Calculated properties

2H-I2Pb (P-3m1), freestanding sheet, 2 layers; PBE+D3(BJ); ionization energy 6.24 eV
monoclinic InGaO3 (C2/m), (100) surface, 6.4 Å film; DFT-PBEsol; ionization energy 6.81 eV
AsIn, (110) slab, about 9 Å thick; DFT-PBEsol; ionization energy 4.92 eV
orthorhombic perovskite O3SrZr (0 0 1) surface (Pnma), 5.8 Å film; DFT-PBEsol; ionization energy 5.39 eV